Calculated properties

At the PBE level, Fe2CoRh (Fm-3m, cubic) (remark: doubtful: it includes the strain energy of another functional's geometry) shows a ΔH_mix relative to FeRh (Pm-3m) and FeCo (Pm-3m) of 26.54 meV atom⁻¹.